First-principles data

Compound	Symmetry	System	Theory	Theoretical band-gap energy [eV]
Sr5N2Se2	C2/m	(100) surface, 11.5 Å film	HSEsol	1.59